Simulation summary

| Crystal | Space group | Theory | Remark | Mixing energy relative to In2Se5 and Al2Se5 in the Cc structure [meV/atom] |
|---|---|---|---|---|
| triclinic ordered Al1.5In0.5Se5 | P1 | Hartree-Fock | doubtful: it includes the strain energy of another functional's geometry | 10.42 |